Calculated properties

With GGA-PBEsol, we obtain for the Σ5 (310)[001] symmetric tilt GB in CsCl-type NiAl with Ag on Ni sites (solute coverage of 1.29 nm⁻²) (remark: not checked against measurements) a segregation energy from the same sort of site in bulk NiAl (negative if bound) (most stable site) of -0.73 eV.